Computed values

Ga2Al8P4SbAs5 (C2); DFT-HSE06; mass density 3.627 g cm⁻³; average nearest-neighbor distance 2.420 angstrom; unit-cell edge length a 5.629 angstrom; unit cell dimension b 28.19 angstrom; c 5.628 angstrom; conventional unit cell angle β 89.99 deg
monoclinic AlGaBi2S4 (C2/m); DFT-PBEsol; mass density 6.082 g cm⁻³; average nearest-neighbor distance 2.498 angstrom; unit-cell edge length a 12.21 angstrom; unit cell dimension b 7.045 angstrom; c 8.418 angstrom; conventional unit cell angle β 104.1 deg
Li3CdTi4Al4Ga4 (Fmm2); DFT-r2SCAN; mass density 4.737 g cm⁻³; average nearest-neighbor distance 2.744 angstrom; unit-cell edge length a 7.704 angstrom; unit cell dimension b 8.060 angstrom; c 16.07 angstrom; average distance from Cd to its 12 nearest neighbors 2.833 angstrom
orthorhombic Hf4TiW (Amm2); DFT-r2SCAN; mass density 12.84 g cm⁻³; average nearest-neighbor distance 2.860 angstrom; unit-cell edge length a 3.351 angstrom; unit cell dimension b 4.834 angstrom; c 15.10 angstrom; average distance from Ti to its 12 nearest neighbors 3.137 angstrom
monoclinic Cd3S2O (Cc); DFT-HSE06; mass density 5.255 g cm⁻³; average nearest-neighbor distance 2.320 angstrom; unit-cell edge length a 11.89 angstrom; unit cell dimension b 6.955 angstrom; c 7.468 angstrom; conventional unit cell angle β 121.3 deg
triclinic Sr2IrBiO6 (P-1); DFT-PBEsol (remark: not the ground state); mass density 7.921 g cm⁻³; average nearest-neighbor distance 2.107 angstrom; unit-cell edge length a 5.670 angstrom; unit cell dimension b 5.779 angstrom; c 5.887 angstrom; average distance from Sr to its 12 nearest neighbors 2.944 angstrom
monoclinic SbAs3Te3 (Cm); rev-vdW-DF2; mass density 6.295 g cm⁻³; average nearest-neighbor distance 2.849 angstrom; average distance from Sb to its 3 nearest neighbors 2.771 angstrom; average distance from As to its 3 nearest neighbors 2.830 angstrom
tetragonal Sr2HfTiO6 (I4/m); DFT-r2SCAN; mass density 6.468 g cm⁻³; average nearest-neighbor distance 2.109 angstrom; unit-cell edge length a 5.629 angstrom; c 8.062 angstrom; average distance from Ti to its 6 nearest neighbors 1.967 angstrom; average distance from Hf to its 6 nearest neighbors 2.061 angstrom
monoclinic ZnPb2Sn2Te5 (Cm); DFT-PBEsol; mass density 7.035 g cm⁻³; average nearest-neighbor distance 2.932 angstrom; average distance from Zn to its 6 nearest neighbors 3.152 angstrom
orthorhombic Ir4CoRu4 (Imm2); DFT-PBEsol; mass density 17.06 g cm⁻³; average nearest-neighbor distance 2.640 angstrom; unit-cell edge length a 3.762 angstrom; unit cell dimension b 7.978 angstrom; c 7.991 angstrom; average distance from Co to its 12 nearest neighbors 2.654 angstrom
orthorhombic Li3PS2O2 (Fmm2); DFT-PBEsol; mass density 2.228 g cm⁻³; average nearest-neighbor distance 1.891 angstrom; unit-cell edge length a 7.199 angstrom; unit cell dimension b 7.394 angstrom; c 8.285 angstrom; avg. NN distance (O) 1.555 angstrom
Ba2Pd2Se3S (Pm); DFT-r2SCAN; mass density 5.604 g cm⁻³; average nearest-neighbor distance 2.632 angstrom; unit-cell edge length a 6.507 angstrom; unit cell dimension b 5.764 angstrom; c 6.577 angstrom; conventional unit cell angle β 114.7 deg
cubic strontium manganese trioxide; DFT-r2SCAN; mass density 5.758 g cm⁻³; average nearest-neighbor distance 2.058 angstrom; average distance from Mn to its 6 nearest neighbors 1.901 angstrom
monoclinic Y3NiTe (P21/m); DFT-r2SCAN; mass density 5.750 g cm⁻³; average nearest-neighbor distance 2.875 angstrom; unit-cell edge length a 8.056 angstrom; unit cell dimension b 3.963 angstrom; c 8.498 angstrom; conventional unit cell angle β 105.4 deg
cubic ordered MgSe0.75S0.25 (P-43m); DFT-HSE06; mass density 3.004 g cm⁻³; average nearest-neighbor distance 2.509 angstrom; unit-cell edge length a 5.872 angstrom; average distance from Se to its 4 nearest neighbors 2.565 angstrom; average distance from S to its 4 nearest neighbors 2.476 angstrom
tetragonal CuInSnSe4 (I-4); DFT-HSE06; mass density 5.398 g cm⁻³; average nearest-neighbor distance 2.501 angstrom; unit-cell edge length a 5.715 angstrom; c 11.55 angstrom; average distance from Se to its 3 nearest neighbors 2.542 angstrom [lab value: CuInSnSe4 (tetragonal): density 5.58 g/cm³ (calculated from X-ray cell)]
orthorhombic CaLa2Ag5Au (Amm2); DFT-r2SCAN; mass density 7.977 g cm⁻³; average nearest-neighbor distance 2.891 angstrom; unit-cell edge length a 3.732 angstrom; unit cell dimension b 14.25 angstrom; c 8.254 angstrom; average distance from Ag to its 3 nearest neighbors 2.737 angstrom
orthorhombic Ni2Co3Ru5 (Amm2); DFT-PBEsol; mass density 11.19 g cm⁻³; average nearest-neighbor distance 2.523 angstrom; unit-cell edge length a 3.621 angstrom; unit cell dimension b 3.628 angstrom; c 18.06 angstrom; average distance from Ru to its 12 nearest neighbors 2.570 angstrom
monoclinic La2Zn2SiGe (C2/m); DFT-r2SCAN; mass density 6.174 g cm⁻³; average nearest-neighbor distance 2.708 angstrom; unit-cell edge length a 19.14 angstrom; unit cell dimension b 4.229 angstrom; c 7.328 angstrom; conventional unit cell angle β 112.5 deg
tetragonal ordered Pd4Se0.5S0.5 (P-4); DFT-r2SCAN; mass density 10.38 g cm⁻³; average nearest-neighbor distance 2.410 angstrom; unit-cell edge length a 5.216 angstrom; c 5.660 angstrom; average distance from Se to its 8 nearest neighbors 2.498 angstrom; average distance from S to its 8 nearest neighbors 2.409 angstrom
orthorhombic FeCoPd2AsP (I212121); DFT-r2SCAN; mass density 9.093 g cm⁻³; average nearest-neighbor distance 2.262 angstrom; unit-cell edge length a 5.155 angstrom; unit cell dimension b 5.194 angstrom; c 11.83 angstrom; average distance from P to its 5 nearest neighbors 2.215 angstrom
tetragonal Ba4TiSn3S12 (I4mm); DFT-r2SCAN; mass density 4.120 g cm⁻³; average nearest-neighbor distance 2.557 angstrom; unit-cell edge length a 9.501 angstrom; c 11.95 angstrom; average distance from Ti to its 6 nearest neighbors 2.588 angstrom; average distance from Sn to its 6 nearest neighbors 2.698 angstrom
monoclinic Mg3ZnHf4N8 (C2); DFT-HSE06; mass density 7.237 g cm⁻³; average nearest-neighbor distance 2.060 angstrom; unit-cell edge length a 6.774 angstrom; unit cell dimension b 9.642 angstrom; c 6.776 angstrom; conventional unit cell angle β 90.03 deg
Sn2Si3GeSe12 (P1); DFT-HSE06; mass density 4.316 g cm⁻³; average nearest-neighbor distance 2.317 angstrom; unit-cell edge length a 6.227 angstrom; unit cell dimension b 9.604 angstrom; c 9.615 angstrom; average distance from Ge to its 4 nearest neighbors 2.369 angstrom
HfTiZr6Pd4 (I4mm); DFT-r2SCAN; mass density 8.531 g cm⁻³; average nearest-neighbor distance 2.862 angstrom; unit-cell edge length a 4.656 angstrom; c 21.54 angstrom; average distance from Hf to its 14 nearest neighbors 3.108 angstrom; average distance from Ti to its 14 nearest neighbors 3.106 angstrom
hexagonal Sc3CuCd3Si2 (P-62m); DFT-r2SCAN; mass density 5.858 g cm⁻³; average nearest-neighbor distance 2.727 angstrom; unit-cell edge length a 6.897 angstrom; c 4.073 angstrom; average distance from Cd to its 12 nearest neighbors 2.968 angstrom
tetragonal LaAc (P4/mmm); DFT-r2SCAN; mass density 7.355 g cm⁻³; average nearest-neighbor distance 3.861 angstrom; average distance from Ac to its 12 nearest neighbors 3.881 angstrom; average distance from La to its 12 nearest neighbors 3.881 angstrom
monoclinic Ba2Mg2Ag2AlGa (Pm); DFT-r2SCAN; mass density 4.557 g cm⁻³; average nearest-neighbor distance 2.900 angstrom; average distance from Ga to its 6 nearest neighbors 2.858 angstrom; average distance from Al to its 6 nearest neighbors 2.830 angstrom
tetragonal HfSn3Te4 (I4mm); r2SCAN+rVV10; mass density 7.104 g cm⁻³; average nearest-neighbor distance 2.989 angstrom; unit-cell edge length a 6.076 angstrom; c 13.23 angstrom; average distance from Hf to its 9 nearest neighbors 3.434 angstrom; average distance from Sn to its 9 nearest neighbors 3.537 angstrom
monoclinic In3AlGaPAs4 (C2); DFT-HSE06; mass density 5.048 g cm⁻³; average nearest-neighbor distance 2.513 angstrom; unit-cell edge length a 5.865 angstrom; unit cell dimension b 29.53 angstrom; c 5.865 angstrom; conventional unit cell angle β 90.14 deg
monoclinic K4AgAu3Zr2S8 (C2); DFT-PBEsol; mass density 4.779 g cm⁻³; average nearest-neighbor distance 2.657 angstrom; unit-cell edge length a 11.77 angstrom; unit cell dimension b 11.85 angstrom; c 7.089 angstrom; conventional unit cell angle β 114.5 deg
monoclinic CsCN5O2 (Cc); DFT-HSE06; mass density 2.554 g cm⁻³; average nearest-neighbor distance 1.495 angstrom; unit-cell edge length a 12.60 angstrom; unit cell dimension b 5.551 angstrom; c 9.220 angstrom; conventional unit cell angle β 94.97 deg